formula  system  method  remark  stable charge across the gap of GaN [e]
Si2Ga-coordinated Se replacing an N dangling-bond atom near the Si3N4/GaN interface on the polar faces of GaN  GaN(0001)/a-Si3N4, Ga face, interface 1, distance 1.4 Å into a-Si3N4  DFT-HSE06  one site in one model; shallow levels aren't counted  0.00